## Mg6Cu2Ag [Immm]
DFT (r2SCAN) results
mean atomic volume: 18.6 Å^3/atom

## VNi₂Pt₅ [Pbam, #55]
DFT (r2SCAN) results
3d-projected local density of states at the Fermi level per eV per vanadium atom: 1.20
3d-projected local density of states at the Fermi level per eV per nickel atom: 1.35
5d-projected local density of states at the Fermi level per eV per platinum atom: 0.66

## dipotassium hexabromoniobate [P2₁/c, #14]
hybrid DFT (HSE06) results
computed energy band gap: 1.38 eV

## C8H7N3O2 [P-1]
hybrid DFT (HSE06) results
computed minimum direct band gap: 3.79 eV
computed energy gap including spin-orbit interaction: 3.74 eV

## Fe₄O(PO₄)₂ [P2₁/c, #14]
r2SCAN+U results
saturation magnetization: 0.55 T

## La₂Pd₄Sn₃ [Cmce, #64]
DFT (r2SCAN) results
absorptive part of the interband relative permittivity at 0.5 eV: 66
absorptive part of the interband relative permittivity at 0.75 eV: 48
absorptive part of the interband relative permittivity at 1 eV: 39
absorptive part of the interband relative permittivity at 1.25 eV: 30
absorptive part of the interband relative permittivity at 1.5 eV: 23
absorptive part of the interband relative permittivity at 2 eV: 15

## Ho₂Co₇B₃ [P6/mmm, #191]
DFT (r2SCAN) results
D_calc: 9.42 g/cm³

## Sr2Pd4Bi3As [P-4m2]
DFT (r2SCAN) results
4d orbital population per Pd atom (occupied states): 9.4
band center ε_4d − EF of occupied Pd states: -3.05 eV
6s orbital population per Bi atom (occupied states): 1.8
band center ε_6s − EF of occupied Bi states: -11.30 eV
6p orbital population per Bi atom (occupied states): 3.6
band center ε_6p − EF of occupied Bi states: -3.02 eV

## IrGaAl [Pnma, #62]
DFT (r2SCAN) results
average net Bader charge per Ir atom: -2.36 e
average net Bader charge per Ga atom: 0.39 e
average net Bader charge per Al atom: 1.98 e

## Ca3Mg9Ag2 [Immm]
DFT (r2SCAN) results
mean atomic volume: 25.2 Å^3/atom

## K₂Pu₃O₆ [C2/m, #12]
hybrid DFT (HSE06) results
computed minimum direct band gap: 0.20 eV

## Ga₂SiF₆ [Fm-3m, #225]
DFT (r2SCAN) results
energy spacing of the two uppermost valence bands: 0.00 eV